DFT results

| Crystal | Symmetry | Functional | Electronic permittivity | experiment |
|---|---|---|---|---|
| euclase (BeAlSiO4(OH)) | - | DFT (r2SCAN) | 2.73 | - |
| rock-salt LiBr | #225 | DFT (PBE) | 3.41 | electronic permittivity = 3.2 (table mostly at 300 K) |
| chalcopyrite ZnSiAs2 | I-42d | DFT (r2SCAN) | 11.0 | electronic permittivity = 10.308 (in the basal plane) |
| alpha-Li3BO3 | - | DFT (PBEsol) | 2.69 | - |
| Ba3Sr2Ti5O15 | C2/m | PBE0 | 5.27 | - |
| K2Mo3O10 | #15 | DFT (PBEsol) | 3.28 | - |
| diopside (CaMgSi2O6) | #15 | r2SCAN+D3 | 2.86 | - |
| rock-salt CaS | Fm-3m | PBE+D3 | 5.08 | - |